Task: estimate the r²SCAN result for Co3Pt2Si5 (P4/mmm, No. 123).
Answer: enthalpy of formation -0.2 eV atom⁻¹

Q: What does PBEsol give for TiCoNi2Al4 (P4/mmm)?
A: The N(E) within ~0.2 eV of EF is 0.539 states/eV per atom.

Task: estimate the PBEsol result for CsRbHgTe (P-43m, No. 215).
Answer: enthalpy of formation -0.7 eV atom⁻¹

Q: What does LDA give for Hf2Zr2S5Te3 (Pm) (-3.6% uniaxial strain along [001])?
A: The theoretical electronic band gap is 0.0 eV.

Task: estimate the rVV10 result for C4H6AuF6N2P (Pa-3) (+2% uniaxial strain along [110], other dimensions held).
Answer: applied uniaxial stress (σ > 0 for tension) 0.439 GPa

Q: What does HSE06 give for Fe7GaAl4 (P-3m1, No. 164)?
A: The N(E) within ~0.4 eV of EF is 0.290 states/eV per atom, the spin polarization near the Fermi level is -35.64 % and the max. atomic spin moment ms is 2.972 μ_B.

Task: estimate the PBEsol result for TiFeSi2 (Fm-3m, No. 225) (at the lattice parameters of MnFeSi2).
Answer: ⟨dNN⟩ 2.380 angstrom and average distance from the Ti site to its 8 nearest neighbors 2.380 angstrom

Task: estimate the HSE06 result for Na4GaCl5 (C2/m, No. 12) (-1% equibiaxial strain in (001)).
Answer: maximum distance from Cl to its first-shell neighbors 2.981 angstrom and perpendicular strain ε⊥ along the (001) normal 0.764 %

Q: What does WC give for Cu2MnSiS3Se (Cm, No. 8)?
A: The max. atomic spin moment ms is 4.110 μ_B.

Task: estimate the evGW@r2SCAN result for RbHg2GaTe4 (I222, No. 23).
Answer: theoretical smallest valence-to-conduction band gap at the same k-point 2.449 eV

Q: What does r²SCAN give for TiOsFeAl (F-43m) (+3.6% biaxial strain in the (001) plane, other dimensions held) (remark: doubtful: the cells may be in different spin or electronic states, so their differences needn't come from the stated change)?
A: The magnetic moment is 0.4 μB/atom.

Q: What does HSE06 give for La2Ni4GaSi3 (P-4m2, No. 115) (remark: doubtful: it includes the strain energy of another functional's geometry)?
A: The enthalpy of formation is -0.8 eV atom⁻¹.